1. (101) surface of α-cristobalite SiO2 with 4.9 Q³ silanols/nm², gain peak (mostly the O-H stretch of weakly hydrogen-bonded OH bonded to Si; the higher in wavenumber of 2 such) in the infrared difference spectrum (after less before, reacting groups only, field normal to the surface, 20 cm-1 line width) of the step O-MoOCl3* + NH3 → O-MoOCl2(NH2)* + HCl (earlier: MoOCl4 binds at O-H and loses Cl as HCl), 1.6 nm² surface cell: r²SCAN+rVV10 (remark: such values missed their lab check in r2SCAN+rVV10; the product may have lower forms) harmonic frequency 3702 cm^-1